DFT results

With PET-OMat-S (machine-learned potential), we obtain for Bi2ScZr3La4Sb2 [C2, monoclinic] (remark: doubtful: the cell and its end members may not have kept one structure) a mixing energy relative to La2Sc2BiSb and La2Zr2BiSb in the I4mm structure of 10.64 meV per atom.